First-principles data

an O vacancy with Mg in place of Hf beside it near the interface of amorphous HfO2 on amorphous In2O3, 0.6 Å into the amorphous In2O3 from interface 1 | HSE06 (remark: one site in one model; a lower state of another sort isn't counted; a lower structure may be missing; a hybrid's energy for a metal is a doubtful reference; not checked against measurements) | passivation reaction energy (negative if exothermic) exchanging atoms with hcp Mg and hcp Hf (Fermi level at mid-gap of amorphous In2O3): 5.18 eV